Simulation summary

Within PBEsol, monoclinic CaMgAg<sub>4</sub>In<sub>2</sub> (C2/m) is found to have a unit cell dimension a of 8.349 Å, a b-axis length of 4.734 Å, a lattice constant c of 8.475 Å, a density ρ of 7.659 g/cm^3, an average distance from each atom to its closest neighbor of 2.843 Å and an Ag–neighbour distance averaged over the 11 closest atoms of 3.045 Å.
the tetragonal MgMnSi (100) surface (P4/nmm) (3.8 Å film) was studied in HSE06, where its DOS near E<sub>F</sub> (about ±0.2 eV) equals 0.279 states/eV per atom and its near-E<sub>F</sub> spin polarization equals 40.13 %.
A carbon-for-silicon substitution in high-pressure clinoenstatite (MgSiO<sub>3</sub>) (C2/c) (25% C) was studied in HISS, where its theoretical max. energy gap near E<sub>F</sub> equals 7.584 eV and its theoretical energy gap between occupied and unoccupied states equals 7.584 eV. Measurements on undoped MgSiO3 (enstatite, Pbca) find a band gap of 8.8 eV (300 K, normal-incidence specular reflectance).
Within vdW-DF, a gallium-for-tin substitution (next to 11 Ag and 1 Sn) in monoclinic Ag<sub>8</sub>Sn<sub>3</sub> (C2/m) (1 in 9) is found to have a DOS near E<sub>F</sub> (about ±0.4 eV) of 0.294 states/eV per atom.